r2SCAN+rVV10 gives a surface Al atom (bonded to 6 Ru and 3 Al, and to O of the adsorbate; 0.1 Å above the adsorbate-free surface's top heavy atom) beside intact adsorbed EtCOOH on clean RuAl(110) (coverage 1.00 × 10¹⁴ cm⁻²) a distance from Al to its nearest bonded Ru neighbour of 2.52 angstrom, a largest bonded Al–Ru distance of 2.68 angstrom, a lower end of the Al–Al bond-length range of 2.95 angstrom, a d_max(Al–Al) of 3.02 angstrom and a surface–adsorbate Al–O bond length of 1.93 angstrom.